Calculated properties

compound	symmetry	functional	result
YCu4P3 (yttrium copper phosphide)	P4/nmm	r²SCAN	elastic stiffness constant C11 146 GPa; elastic stiffness constant C12 103 GPa; elastic stiffness constant C13 106 GPa; elastic stiffness constant C33 179 GPa; elastic stiffness constant C44 69.2 GPa; elastic stiffness constant C66 73.2 GPa
Y5CoSe4 (yttrium cobalt selenide)	I4/m	r²SCAN	mean Y Bader volume 16.5 Å³; mean Co Bader volume 31.1 Å³; mean Se Bader volume 32.3 Å³
Y2Rh3ZnSi4 (yttrium rhodium zinc silicide)	P-4m2	r²SCAN	ε1 at 633 nm -4.8; imaginary part of the dielectric constant at a wavelength of 633 nm 11
gadolinium diboride	P6/mmm	r²SCAN	mean atomic volume 12.4 A^3/atom